Simulation summary

decomposition step of surface-bound cyclic C(CH<sub>3</sub>)CH<sub>2</sub>CH<sub>2</sub>CH<sub>2</sub>CHCH to cyclic C(CH<sub>3</sub>)CH<sub>2</sub>CH<sub>2</sub>CHCHCH plus adsorbed H on Mo(110) / optB88-vdW//rev-vdW-DF2 (remark: the same calculation in rev-vdW-DF2 missed its lab check) / transition-state energy relative to the adsorbed reactant: 0.30 eV